At the r²SCAN+rVV10 level, SiF4 in No. 217 shows a bulk modulus of 12 GPa. At the r²SCAN+rVV10 level, HgK2SiTe4 in No. 121 shows a formation energy of -0.65 eV per atom. At the HSE06+D3 level, TlTmTe2 in R-3m (remark: 4f levels left out) shows a theoretical band gap of 0.72 eV. According to PBEsol+DMFT at 600 K with a fixed double counting, paramagnetic, AlTaFe2 in No. 123 has a paramagnet's gap by DMFT of 0.0 eV, a mass enhancement by DMFT of 1.52, an electronic heat capacity coefficient γ by DMFT, per formula unit of 4.6 mJ/(mol K²), a largest instantaneous local moment along one axis by DMFT of 1.69 μB and a paramagnet's largest lasting local moment along one axis by DMFT of 0.20 μB. According to HSE06, half-Heusler MgLiP has a theoretical least direct gap of 3.16 eV. According to HSE06, BaLi2GeSe4 in No. 121 has a theoretical band gap of 2.27 eV. Experiment gives it a band gap of 2.4 eV (tetragonal). At the r2SCAN level, ZrPbO4 in No. 88 shows a formation energy of -2.31 eV per atom. According to r²SCAN+rVV10, the (001) surface of YSb3Se6 in P21/m has an ionization energy of 5.54 eV. At the r2SCAN level, the (01-11) surface of Ir3Si2 in P-3m1 shows a work function of 4.86 eV. According to r2SCAN, FeDy3Si2 in No. 62 (remark: 4f moments left out) has a magnetic moment of 0.18 μB per atom. At the diffusion Monte Carlo on cohesion (with LDA's fixed nodes) level, Ca4Al6O12Te in I-43m shows a cohesive energy by diffusion Monte Carlo of 6.041 eV per atom. According to r2SCAN, Co3Mn2Si(10-12) in No. 194 has a surface energy of 2.18 J/m². At the r²SCAN+rVV10 level, Ba2GaSbS5 in Pnma shows a density of 4.31 g/cm³, an energy above competing phases of -23 meV/atom and a cohesive energy of 4.38 eV/atom. At the r2SCAN level, RhZrAs in No. 216 shows a shear modulus of 64 GPa and a Young's modulus of 169 GPa. At the HSE06 level, AgLi2F4 in No. 15 shows a theoretical least direct gap of 2.93 eV. At the r2SCAN level, Fe3Ge in Pm-3m shows a shear modulus of 74 GPa and a Young's modulus of 194 GPa.